Calculated properties

We ran r2SCAN+rVV10 on Zr2Mn4ZnN2 (I4mm) and found that its density is 6.89 g/cm³, its cohesive energy is 4.97 eV/atom and its states at Fermi level is 0.39 per eV per atom.
When ordered TlBr0.5Cl0.5 (Pmn2_1, no. 31) is calculated with r2SCAN+rVV10, the density is 6.99 g/cm³, the energy above competing phases is 17 meV/atom and the cohesive energy is 2.94 eV/atom.
We ran HSEsol on MoBr2Cl4 (C2/m) and found that its volume is 27.6 Å³ per atom.
We ran DFT (PBE) on Sn3Pt3Sc2 (P6_3/mcm, no. 193) and found that its formation energy is -0.83 eV per atom.
We ran r2SCANh on GaZn2PN4 (I-4, no. 82) and found that its formation energy is -0.62 eV per atom.
We ran r2SCAN+U on Ta2MnO5F2 (C2/c, no. 15) and found that its largest atomic moment is 4.25 μB, its magnetisation is 0.00 T and its lead of parallel spins over the best other order is -8 meV per magnetic atom.
When PdNiLiSi (F-43m, no. 216) is calculated with r2SCAN meta-GGA, the volume is 11.7 Å³ per atom.
We ran HSEsol on CdLuCsTe3 (Cmcm, no. 63) and found that its calculated least direct gap is 2.18 eV, its density is 6.17 g/cm³ and its energy above competing phases is -9 meV/atom. In experiments on it, the density is 6.106 g/cm³ (orthorhombic, X-ray density).